WMo₂Se₆ (P6̄m2), under biaxial strain of +3% in the (0001) plane, other dimensions fixed by DD-r2SCANH → calculated Eg (direct) 1.562 eV
NaCaLaBr₆ (P3) by PBEsol → calculated Eg (direct) 3.371 eV